{"formula": "AuNa₃Te₂", "sg": "No. 214", "case": "+3.6% uniaxial deformation along [111]", "xc": "GGA-PBEsol", "conduction-band effective mass [m0]": 0.25}
{"formula": "AlGa₄P₃Sb₂", "sg": "No. 44", "xc": "GGA-PBEsol", "calculated minimum direct band gap [eV]": 0.434}
{"formula": "ZrMgAg₂SeS₃", "sg": "No. 6", "xc": "r²SCAN", "VRH shear modulus G [GPa]": 20.20, "Hill-averaged Young's modulus [GPa]": 52.74, "ν_VRH": 0.306, "aggregate compressional wave velocity V_P [km/s]": 3.881, "S-wave velocity of the polycrystalline material [km/s]": 2.053}
{"formula": "Zn₄CdS₂Se₃", "sg": "No. 160", "case": "-1.2% (0001) biaxial strain", "xc": "r²SCAN", "volume [A^3/atom]": 22.2}
{"formula": "Ca2GeSe4", "sg": "Cmmm", "xc": "mBJ", "calculated minimum direct band gap [eV]": 0.492}
{"formula": "Cu₂Ag₂Co", "sg": "No. 139", "case": "+2% (001) biaxial strain", "xc": "r²SCAN", "DOS near E_F (about ±0.2 eV) [states/eV per atom]": 0.393, "spin polarization near E_F [%]": -29.12, "largest local magnetic moment (spin contribution) [μB]": 1.856, "atomic orbital magnetic moment (most magnetic element) [μB]": 0.084, "strain energy [meV atom⁻¹]": 2.401, "direction-averaged in-plane stress σ_ip (positive for tension) [GPa]": 1.274}
{"formula": "Li2HCl", "sg": "R-3m", "xc": "GGA-PBEsol", "conduction-band effective mass [m0]": 0.45}
{"formula": "AlB2-type CrB₂", "sg": "No. 191", "experiment": "formation enthalpy = -130 kJ/mol (298 K)", "xc": "LDA", "formation energy from the elements [eV atom⁻¹]": -0.38}
{"formula": "PtNi₃Pd₈", "sg": "No. 1", "xc": "PET-OMat-S (machine-learned potential)", "volume [A^3/atom]": 14.4}
{"formula": "Al₅NiCoRu₃", "sg": "No. 99", "case": "8 GPa", "xc": "r²SCAN", "volume [A^3/atom]": 12.2}
{"formula": "GeSnC", "sg": "No. 109", "xc": "HSE06", "DOS near E_F (about ±0.2 eV) [states/eV per atom]": 0.211}
{"formula": "PbPo", "sg": "No. 216", "xc": "PET-MAD-S 1.6 (machine-learned potential)", "remark": "doubtful: the cell is unstable against strain in DFT", "elastic tensor component C11 [GPa]": 24.92, "elastic tensor component C12 [GPa]": 23.06, "elastic tensor component C44 [GPa]": -3.49}
{"formula": "AgLiC₂", "sg": "No. 187", "case": "+1.5% (0001) biaxial strain", "xc": "r²SCAN", "calculated bandgap energy [eV]": 1.59}
{"formula": "Pt₂ZrS₂Se₄", "sg": "No. 156", "xc": "HSE06+D3(BJ)", "remark": "doubtful: it includes the strain energy of another functional's geometry", "formation energy from the elements [eV atom⁻¹]": -0.86}
{"formula": "InPt₂Lu₂", "sg": "No. 127", "xc": "GGA-PBEsol", "incompressibility [GPa]": 118}
{"formula": "PbSnBe₂As₄", "sg": "No. 82", "case": "1 GPa", "xc": "HSE06", "lattice constant a [Å]": 5.608, "c-axis lattice parameter [Å]": 11.30, "density ρ [g cm⁻³]": 6.015, "average nearest-neighbor distance ⟨d_NN⟩ [Å]": 2.352, "minimum first-shell distance around Be [Å]": 2.253, "longest Be bond length in the first coordination shell [Å]": 2.264}
{"formula": "Rh2PbAs", "sg": "Pmc21", "case": "on the lattice of Rh2GeAs", "xc": "r²SCAN", "DOS near E_F (about ±0.2 eV) [states/eV per atom]": 0.218}
{"formula": "AlHg₂AuSe₄", "sg": "No. 121", "xc": "HSE06", "calculated minimum direct band gap [eV]": 0.365}
{"formula": "Zn₄Cu₃Mn", "sg": "No. 123", "xc": "TPSS", "net magnetization [μB per atom]": 0.06}
{"formula": "SnPb₂SrTe₃S", "sg": "No. 6", "case": "cell parameters taken from CaPb₂SnTe₃S", "xc": "HSE06", "calculated bandgap energy [eV]": 1.02}
{"formula": "Li2SrGeSe4", "sg": "I-42m", "xc": "r²SCAN", "conduction-band effective mass [m0]": 0.39}
{"formula": "AlInBAs₃", "sg": "No. 6", "case": "ordered, space group Pm, 56% unlike pairs", "xc": "PET-MAD-S 1.6 (machine-learned potential)", "volume [A^3/atom]": 21.1}
{"formula": "NbWRu2Co2", "sg": "Imm2", "xc": "r²SCAN", "formation energy from the elements [eV atom⁻¹]": 0.06}
{"formula": "Ti2Ag5", "sg": "R-3m", "xc": "GGA-PBEsol", "DOS near E_F (about ±0.2 eV) [states/eV per atom]": 0.576}
{"formula": "MoCr₄Hf₂Ta", "sg": "No. 47", "xc": "HSE06", "calculated bandgap energy [eV]": 0.00}
{"formula": "Y₂H₂FBr₃", "sg": "No. 156", "xc": "MN12-SX", "calculated bandgap energy [eV]": 4.76}
{"formula": "CuPd₉Fe₂", "sg": "No. 123", "xc": "LDA", "net magnetization [μB per atom]": 0.70}
{"formula": "W₂MoTa₃C₃", "sg": "No. 156", "xc": "GGA-PBEsol", "lowest zone-center optical phonon frequency (negative if imaginary) [cm⁻¹]": 60.58}
{"formula": "Mg₆Te₅Se", "sg": "No. 12", "xc": "GGA-PBEsol", "elastic-constant Debye temperature T_D [K]": 301.9}
{"formula": "chalcopyrite AlCuS₂", "sg": "No. 122", "case": "-0.5% (001) biaxial strain", "xc": "PET-MAD-S 1.6 (machine-learned potential)", "strain energy [meV atom⁻¹]": 0.256, "direction-averaged in-plane stress σ_ip (positive for tension) [GPa]": -0.436}
{"formula": "AlRh₂W", "sg": "No. 123", "case": "+2% biaxial strain in (100), no Poisson relaxation", "xc": "GGA-PBEsol", "calculated bandgap energy [eV]": 0.00}
{"formula": "Al₄Au₃La₂Ge", "sg": "No. 115", "xc": "r²SCAN+SOC", "volume [A^3/atom]": 20.6}